Simulation summary

* HfNbCr4 in F-43m, #216, cobalt dopant on a chromium site, 1 in every 16 substituted: vdW-DF2 energy of substitution 0.05 eV
* Na2HOBr in P2_1/m, #11, neutral bromine monovacancy, 30-site supercell, all Δμ = 0 relative to the elemental phases: r²SCAN+D4 (remark: doubtful: it includes the strain energy of another functional's geometry) ΔEf 4.58 eV
* YMoN3 in P2_1/m, #11, (0 1 0) face, film 7.3 angstroms in thickness: DFT (PBEsol) specific surface energy 1.21 J/m^2
* Fe3Co2Ni5 in P2/m: DFT (PBEsol) mean bond length at the Co site for 12-fold coordination 2.462 Å
* Ag3Zn4Al4 in P-1, #2, neutral zinc-on-aluminum antisite (next to 4 Ag, 3 Al and 5 Zn), 33-atom simulation cell: DFT (r2SCAN) density of states within about 0.4 eV of the Fermi energy 0.292 states/eV per atom
* In4Bi in C2/m, (001) surface, 16.5 Å film: hybrid DFT (HSE06) calculated band gap 0.00 eV
* Zr2PtSi2Ge in Pmn2_1, #31: PET-OMat-S (machine-learned potential) heat of formation -0.78 eV per atom
* HfZrSnS6 in R3: HSE06+D3 cell parameter a 6.320 Å, c-axis length 18.23 Å, ρ 4.588 g/cm3, average nearest-neighbor distance 2.546 Å, mean layer spacing 6.076 Å